DFT results

| Compound | Symmetry | Theory | Remark | BaSrZr2O6–BaCaZr2O6 mixing energy (P4/mmm endmembers as reference) [meV/atom] |
|---|---|---|---|---|
| Zr4CaSrBa2O12 | I4/mmm, no. 139 | LDA | doubtful: it includes the strain energy of another functional's geometry | 0.301 |